Calculations on Cu_5 cluster adsorbed on Ta(110) (lowest total energy among the structures sampled, no cluster-surface reaction) with r²SCAN+rVV10 (remark: this method missed its lab check) yield a binding energy per atom relative to isolated adatoms (positive = bound) of 0.10 eV, an energy to remove one atom from the cluster as an isolated adatom of 0.12 eV, an excess energy per atom relative to the bulk metal of -0.06 eV, a binding energy per atom relative to free atoms (positive = bound) of 4.20 eV and an E_3 + E_2 − E_N (adsorbed clusters, N the total number of atoms) of 0.16 eV. With PBEsol, we obtain for Nb_4 cluster adsorbed on Cu(111) (lowest total energy among the structures sampled, no cluster-surface reaction) (remark: the same calculation in r2SCAN+rVV10 missed its lab check) a binding energy per atom relative to isolated adatoms (positive = bound) of 2.15 eV, an energy to remove one atom from the cluster as an isolated adatom of 2.93 eV, an excess energy per atom relative to the bulk metal of 1.60 eV and an E_2 + E_2 − E_N (adsorbed clusters, N the total number of atoms) of 2.52 eV. With PBEsol, we obtain for a 6-atom Al cluster on bare Ge(100), with buckled dimers (p(2×2)) (lowest form found, unreacted with the surface) (remark: the same calculation in r2SCAN+rVV10 missed its lab check; may include a change of the surface itself; a larger cell may hold a lower, longer shape; the flat form isn't level) a binding energy per atom relative to isolated adatoms (positive = bound) of 0.46 eV, an excess energy per atom relative to the bulk metal of 0.35 eV, a binding energy per atom relative to free atoms (positive = bound) of 3.46 eV, an E_4 + E_2 − E_N (adsorbed clusters, N the total number of atoms) of -0.49 eV and an E_3 + E_3 − E_N (adsorbed clusters, N the total number of atoms) of -0.53 eV. Calculations on Sb_3 cluster on the clean TiN(100) surface (lowest total energy among the structures sampled, no cluster-surface reaction) with RPBE (remark: the same calculation in r2SCAN+rVV10 missed its lab check; a cluster changed between flat and heaped in this method) yield a binding energy per atom relative to isolated adatoms (positive = bound) of 0.36 eV, an energy to remove one atom from the cluster as an isolated adatom of 0.95 eV and a binding energy per atom relative to free atoms (positive = bound) of 2.21 eV. Calculations on a cluster of 6 Pt atoms on Si(111) with each top Si atom bonded to one CH3 (lowest total energy among the structures sampled, no cluster-surface reaction) with HSE06+D3(BJ)//r²SCAN+rVV10 (remark: the same calculation in r2SCAN+rVV10 missed its lab check; a larger cell may hold a lower, longer shape; includes a reaction with the surface; rests on an intact structure that is metastable against reacting with the surface) yield a binding energy per atom relative to isolated adatoms (positive = bound) of -0.63 eV. Calculations on a 3-atom Pd cluster on hydroxylated α-Al2O3(0001), with 15.3 bridging OH per nm² (lowest form found, unreacted with the surface) with PBEsol (remark: the same calculation in r2SCAN+rVV10 missed its lab check) yield a binding energy per atom relative to isolated adatoms (positive = bound) of 0.70 eV, an energy to remove one atom from the cluster as an isolated adatom of 1.81 eV, an excess energy per atom relative to the bulk metal of 2.42 eV and a binding energy per atom relative to free atoms (positive = bound) of 2.03 eV. With PBEsol, we obtain for homoepitaxial Ag cluster of 6 atoms on Ag(111) (lowest total energy among the structures sampled, no cluster-surface reaction) (remark: the same calculation in r2SCAN+rVV10 missed its lab check) a binding energy per atom relative to isolated adatoms (positive = bound) of 0.31 eV, an energy to remove one atom from the cluster as an isolated adatom of 0.48 eV, an excess energy per atom relative to the bulk metal of 0.44 eV, a binding energy per atom relative to free atoms (positive = bound) of 2.65 eV, an E_4 + E_2 − E_N (adsorbed clusters, N the total number of atoms) of 0.79 eV and an E_3 + E_3 − E_N (adsorbed clusters, N the total number of atoms) of 0.96 eV. Calculations on Sb_5 cluster adsorbed on Ru(0001) (lowest total energy among the structures sampled, no cluster-surface reaction) with RPBE (remark: the same calculation in r2SCAN+rVV10 missed its lab check) yield a binding energy per atom relative to isolated adatoms (positive = bound) of -0.02 eV, a binding energy per atom relative to free atoms (positive = bound) of 3.91 eV and an E_3 + E_2 − E_N (adsorbed clusters, N the total number of atoms) of -0.23 eV. Calculations on Ag_4 cluster adsorbed on Mo(110) (lowest total energy among the structures sampled, no cluster-surface reaction) with PBEsol (remark: the same calculation in r2SCAN+rVV10 missed its lab check) yield a binding energy per atom relative to isolated adatoms (positive = bound) of 0.16 eV, an energy to remove one atom from the cluster as an isolated adatom of 0.27 eV, an excess energy per atom relative to the bulk metal of -0.11 eV, a binding energy per atom relative to free atoms (positive = bound) of 3.20 eV and an E_2 + E_2 − E_N (adsorbed clusters, N the total number of atoms) of 0.37 eV. With r²SCAN+rVV10, we obtain for a 2-atom Ag cluster on monolayer h-BN (lowest form found, unreacted with the surface) (remark: this method missed its lab check) a binding energy per atom relative to isolated adatoms (positive = bound) of 0.89 eV, an energy to remove one atom from the cluster as an isolated adatom of 1.78 eV, an excess energy per atom relative to the bulk metal of 1.99 eV and a binding energy per atom relative to free atoms (positive = bound) of 1.19 eV. Calculations on a cluster of 4 Cu atoms on a MoS2 monolayer (lowest total energy among the structures sampled, no cluster-surface reaction) with rev-vdW-DF2 (remark: the same calculation in r2SCAN+rVV10 missed its lab check) yield a binding energy per atom relative to isolated adatoms (positive = bound) of 0.71 eV, an energy to remove one atom from the cluster as an isolated adatom of 1.16 eV, an excess energy per atom relative to the bulk metal of 1.49 eV, a binding energy per atom relative to free atoms (positive = bound) of 2.11 eV and an E_2 + E_2 − E_N (adsorbed clusters, N the total number of atoms) of 1.34 eV. With PBEsol, we obtain for Co_3 cluster on the clean GaAs(110) surface (putative ground state, reactive adsorption included) (remark: the same calculation in r2SCAN+rVV10 missed its lab check; an atom lies within the surface; it reacts with the surface, and a lower structure may well be missing; its magnetic state differs between methods) a binding energy per atom relative to isolated adatoms (positive = bound) of 0.65 eV, an excess energy per atom relative to the bulk metal of 1.11 eV and a binding energy per atom relative to free atoms (positive = bound) of 4.71 eV. Calculations on 6-atom Ti cluster on α-SiO2(101) (cristobalite) with a surface F density of 4.9 nm⁻² (lowest total energy among the structures sampled, no cluster-surface reaction) with rev-vdW-DF2 (remark: the same calculation in r2SCAN+rVV10 missed its lab check; may include a change of the surface itself; an atom lies within the surface; rests on an intact structure that is metastable against reacting with the surface; a cluster changed between flat and heaped in this method; the flat form isn't level) yield a binding energy per atom relative to isolated adatoms (positive = bound) of 3.17 eV, an excess energy per atom relative to the bulk metal of 1.94 eV, a binding energy per atom relative to free atoms (positive = bound) of 3.45 eV and an E_3 + E_3 − E_N (adsorbed clusters, N the total number of atoms) of 4.21 eV. Calculations on a 4-atom Ag cluster on graphene (lowest form found, unreacted with the surface) with r²SCAN+rVV10 (remark: this method missed its lab check) yield a binding energy per atom relative to isolated adatoms (positive = bound) of 1.20 eV, an energy to remove one atom from the cluster as an isolated adatom of 1.75 eV, an excess energy per atom relative to the bulk metal of 1.70 eV, a binding energy per atom relative to free atoms (positive = bound) of 1.47 eV and an E_2 + E_2 − E_N (adsorbed clusters, N the total number of atoms) of 1.23 eV. Calculations on Sb_6 on β-Mo2N-structured tetragonal W2N(001), bare surface (lowest total energy among the structures sampled, no cluster-surface reaction) with RPBE (remark: the same calculation in r2SCAN+rVV10 missed its lab check; the surface is metastable, as it has a lower form) yield a binding energy per atom relative to isolated adatoms (positive = bound) of -0.57 eV, an energy to remove one atom from the cluster as an isolated adatom of -0.50 eV, a binding energy per atom relative to free atoms (positive = bound) of 3.62 eV, an E_4 + E_2 − E_N (adsorbed clusters, N the total number of atoms) of 1.19 eV and an E_3 + E_3 − E_N (adsorbed clusters, N the total number of atoms) of 1.11 eV. With PBEsol, we obtain for Ru_2 cluster adsorbed on Ir(111) (lowest total energy among the structures sampled, no cluster-surface reaction) (remark: the same calculation in r2SCAN+rVV10 missed its lab check) a binding energy per atom relative to isolated adatoms (positive = bound) of 0.40 eV, an energy to remove one atom from the cluster as an isolated adatom of 0.80 eV, an excess energy per atom relative to the bulk metal of 1.69 eV and a binding energy per atom relative to free atoms (positive = bound) of 6.07 eV. Calculations on Rh_3 cluster on the clean RuO2(110) surface (lowest total energy among the structures sampled, no cluster-surface reaction) with r²SCAN+rVV10 (remark: this method missed its lab check; the slab's magnetism may be an artefact; its magnetic state differs between methods) yield a binding energy per atom relative to isolated adatoms (positive = bound) of 0.85 eV, an energy to remove one atom from the cluster as an isolated adatom of 1.61 eV, an excess energy per atom relative to the bulk metal of 1.69 eV and a binding energy per atom relative to free atoms (positive = bound) of 4.09 eV. With PBEsol, we obtain for Cu_6 cluster on the clean MgO(100) surface (lowest total energy among the structures sampled, no cluster-surface reaction) (remark: the same calculation in r2SCAN+rVV10 missed its lab check) a binding energy per atom relative to isolated adatoms (positive = bound) of 1.43 eV, an energy to remove one atom from the cluster as an isolated adatom of 2.26 eV, an excess energy per atom relative to the bulk metal of 1.41 eV, a binding energy per atom relative to free atoms (positive = bound) of 2.66 eV, an E_4 + E_2 − E_N (adsorbed clusters, N the total number of atoms) of 2.35 eV and an E_3 + E_3 − E_N (adsorbed clusters, N the total number of atoms) of 3.00 eV. With RPBE, we obtain for an adsorbed palladium cluster of 5 atoms on the clean W-terminated WC(0001) surface (lowest total energy among the structures sampled, no cluster-surface reaction) (remark: the same calculation in r2SCAN+rVV10 missed its lab check; a larger cell may hold a lower, longer shape) a binding energy per atom relative to isolated adatoms (positive = bound) of 0.03 eV, an energy to remove one atom from the cluster as an isolated adatom of 0.06 eV, a binding energy per atom relative to free atoms (positive = bound) of 3.82 eV and an E_3 + E_2 − E_N (adsorbed clusters, N the total number of atoms) of 0.11 eV. Calculations on a cluster of 3 Ag atoms on a WSe2 monolayer (lowest total energy among the structures sampled, no cluster-surface reaction) with PBEsol (remark: the same calculation in r2SCAN+rVV10 missed its lab check) yield a binding energy per atom relative to isolated adatoms (positive = bound) of 0.77 eV, an energy to remove one atom from the cluster as an isolated adatom of 1.11 eV, an excess energy per atom relative to the bulk metal of 1.62 eV and a binding energy per atom relative to free atoms (positive = bound) of 1.47 eV. Calculations on Au_6 cluster on the clean ZrN(100) surface (lowest total energy among the structures sampled, no cluster-surface reaction) with RPBE (remark: the same calculation in r2SCAN+rVV10 missed its lab check; a larger cell may hold a lower, longer shape) yield a binding energy per atom relative to isolated adatoms (positive = bound) of -0.11 eV, an excess energy per atom relative to the bulk metal of -0.07 eV, a binding energy per atom relative to free atoms (positive = bound) of 2.53 eV, an E_4 + E_2 − E_N (adsorbed clusters, N the total number of atoms) of -0.17 eV and an E_3 + E_3 − E_N (adsorbed clusters, N the total number of atoms) of -0.09 eV. With PBEsol, we obtain for a 6-atom Al cluster on monolayer 1T-PtSe2 (lowest form found, unreacted with the surface) (remark: the same calculation in r2SCAN+rVV10 missed its lab check; a larger cell may hold a lower, longer shape; rests on an intact structure that is metastable against reacting with the surface) a binding energy per atom relative to isolated adatoms (positive = bound) of 0.47 eV, an excess energy per atom relative to the bulk metal of 1.09 eV, a binding energy per atom relative to free atoms (positive = bound) of 2.72 eV, an E_4 + E_2 − E_N (adsorbed clusters, N the total number of atoms) of 1.03 eV and an E_3 + E_3 − E_N (adsorbed clusters, N the total number of atoms) of 1.34 eV. Calculations on manganese cluster (n = 2) on a bare monoclinic-phase HfO2(-111) substrate (lowest total energy among the structures sampled, no cluster-surface reaction) with r²SCAN+rVV10 (remark: this method missed its lab check; rests on an intact structure that is metastable against reacting with the surface) yield a binding energy per atom relative to isolated adatoms (positive = bound) of 0.30 eV and an energy to remove one atom from the cluster as an isolated adatom of 0.59 eV. Calculations on Bi_5 cluster adsorbed on Ti(0001) (lowest total energy among the structures sampled, no cluster-surface reaction) with PBEsol (remark: the same calculation in r2SCAN+rVV10 missed its lab check; the program warned about an electronic state; the slab's magnetism may be an artefact) yield a binding energy per atom relative to isolated adatoms (positive = bound) of 0.04 eV, an energy to remove one atom from the cluster as an isolated adatom of 0.01 eV, a binding energy per atom relative to free atoms (positive = bound) of 4.52 eV and an E_3 + E_2 − E_N (adsorbed clusters, N the total number of atoms) of -0.13 eV.